Computed values

* AgPd₇ (C2/m): r2SCAN average distance from Ag to its 12 nearest neighbors 2.791 Å, average distance from Pd to its 12 nearest neighbors 2.780 Å
* Co₂AgNi₆Cu₆ (Fmm2): r2SCAN average distance from Ag to its 12 nearest neighbors 2.615 Å